Computed values

We ran DFT (PBEsol) on chlorine interstitial at the 60-degree dislocation with a 1/2⟨110⟩ Burgers vector in platinum [Fm-3m, cubic] (dislocation with b = 1/2⟨110⟩ lying along ⟨110⟩ in the (111) slip plane, defect–image distance 8.3 Å along the line) and found that its distance from Cl to its nearest atom (in the bulk) is 2.13 Å and its Löwdin charge of Cl (in the bulk) is 0.34 e.